Simulation summary

## La3Ag4Sn4 (Immm)
r2SCAN+SOC results
remark: doubtful: it includes the strain energy of another functional's geometry
formation energy from the elements: -0.6 eV atom⁻¹

## orthorhombic palladium monosilicide
PET-OMat-S (machine-learned potential) results
formation energy from the elements: -0.5 eV atom⁻¹
measured: formation enthalpy -57.7 kJ/mol (298 K)

## CeB2C2 (P4/mbm)
SevenNet-0 (machine-learned potential) results
formation energy from the elements: -0.5 eV atom⁻¹

## ordered Hf0.8Ti0.2N (I4/mmm)
PBEsol results
formation energy from the elements: -1.9 eV atom⁻¹

## indium orthotantalate (Cmc21)
PBE results
remark: doubtful: it includes the strain energy of another functional's geometry
formation energy from the elements: -2.2 eV atom⁻¹

## TaW2MoN4 (Amm2)
PBEsol results
formation energy from the elements: -0.6 eV atom⁻¹

## HfSnS2Se2 (Pm)
PBE+D3(BJ) results
formation energy from the elements: -0.9 eV atom⁻¹

## TiRuO4 (Cmmm)
r2SCAN+D3(BJ) results
remark: doubtful
formation energy from the elements: -2.2 eV atom⁻¹

## TiGeO4 (I41/a)
SevenNet-0 (machine-learned potential) results
formation energy from the elements: -2.3 eV atom⁻¹

## KNaAg4S3 (Cm)
PET-OMAD-S (machine-learned potential) results
formation energy from the elements: -0.5 eV atom⁻¹

## ordered SnSe1.75S0.25 (P3m1)
PET-OMAD-S+D3(BJ) (machine-learned potential) results
remark: doubtful: it relaxed to a cell whose proportions differ from the given one's by over 8%
formation energy from the elements: -0.4 eV atom⁻¹

## SbI3Cl8 (P-1)
PBE+D3(BJ) results
formation energy from the elements: -0.6 eV atom⁻¹